Computed values

Compound & Space group & System & Theory & Result \\
\hline
ordered Hf0.5Zr0.5Re2 & F-43m, no. 216 & - & PBEsol & lowest ω_opt(Γ) (< 0 if imaginary) 115.4 cm^-1 \\
TiIrRhPt & Pmmm, no. 47 & -3% [100] uniaxial strain & PET-OMAD-S (machine-learned potential) & lowest ω_opt(Γ) (< 0 if imaginary) 121.6 cm^-1 \\
ZrV2S5Se & Cm, no. 8 & - & r2SCAN+rVV10 & calculated band gap Eg 0.00 eV \\
La3CuGe3 & Imm2 & - & PBEsol & cell volume per atom 24.0 A^3/atom \\